rhombohedral MgHg3SeTe3 (R3m, #160); GGA-PBEsol; V/N: 33 Å^3/atom
orthorhombic Co2CdSi (Cmmm, #65); r²SCAN; V/N: 12 Å^3/atom
monoclinic SrCuGe2 (P2_1/m, #11); PET-MAD-S 1.6 (machine-learned potential); V/N: 21 Å^3/atom
rhombohedral Bi2S2Te (R-3m, #166); HSE06+D3; V/N: 29 Å^3/atom
monoclinic Au5Cu2 (C2/c, #15); GGA-PBEsol; V/N: 16 Å^3/atom
tetragonal Mg2Cd3S2Te3 (I-4m2, #119); r²SCAN; V/N: 30 Å^3/atom
SiTe2 (Ibam); PET-OMat-S+D3(BJ) (machine-learned potential); V/N: 33 Å^3/atom
Hf4TeS (Amm2); PET-OMat-S (machine-learned potential); V/N: 21 Å^3/atom